First-principles data

[RPBE//rev-vdW-DF2] overall reaction Ni(CH₂CHCH₂)₂(g) + 6 SiH₂Cl₂(g) = NiSi₂(s) + 4 SiHCl₃(g) + 2 CH₃CHCH₂(g) + 3 H₂(g) (remark: this method missed its lab check, putting depositions too far uphill): reaction energy (electronic) = -2.66 eV, reaction Gibbs energy at 200 °C with all gaseous species at partial pressures of 1 bar = -3.55 eV, reaction Gibbs energy at 300 °C with all gaseous species at partial pressures of 1 bar = -3.75 eV, reaction Gibbs energy at 400 °C with all gaseous species at partial pressures of 1 bar = -3.94 eV
[r2SCAN ΔSCF on r2SCAN+rVV10 geometries] Cl–Si(111) (one Si–Cl bond per top-layer atom), C atom (in CH3; bonded to 3 H, and to Si of the surface) of reacted AlMe3 (split into C2H6AlCl (with Cl from the slab, with no bond to the surface) and CH3 (on Si)), at a coverage of 0.87/nm² (remark: its lab check passed, but had no case like this; other products may be lower): BE(C 1s) relative to E_vac of the surface prior to adsorption (single-line experimental calibration) = 289.22 eV
[PBE0-D3(BJ)/SMD//B3LYP-D4] the aqueous cleavage of the Y-O bond of Y(OH)2(H2O)-OY(OH)2(H2O) (a cluster model of Y2O3) by H3PO4, 3 further explicit waters, etchant at 1 mol/L, an alternative to the lowest path found, a path on which the metal first binds the new group (remark: this method missed its lab check; rough, as a constrained structure stands in for a saddle; the metal has fewer neighbors than in many solids, so may react far more easily than its film; the metal may hold too few waters; ωB97M-V's barriers on metals are below measured ones; forms with a further bridge, which can be much lower, were left out): effective activation Gibbs energy at 25 °C (maximum rise above the lowest preceding minimum, reactants included) = 48.4 kJ/mol
[rev-vdW-DF2] SiIOC(CH₃)(CHC(CH₃)(O))* → acac* + SiI* on Ni/Si-terminated NiSi(111), acac: acetylacetonate (remark: the barrier may be too low, as DFT didn't follow the whole path): O–Si distance in the transition state, breaking bond = 2.49 Å, magnitude of the TS imaginary frequency with the slab atoms held fixed = 32 cm^-1, q_Bader(ads) at the TS = -1.93 e, zero-point energy contribution to the forward activation barrier = -0.02 eV